{"formula": "Ta3Ru4Cu", "sg": "Pmmm", "case": "neutral B interstitial, 32-atom cell, from the pure elements", "xc": "PBEsol", "formation enthalpy [eV]": 0.42}
{"formula": "TcBr3", "sg": "Pmmn, orthorhombic", "case": "neutral vacant Br site (site 1 of 4), supercell size: 32 atoms", "xc": "MGGAC", "density of states within about 0.4 eV of the Fermi energy [states/eV per atom]": 0.846}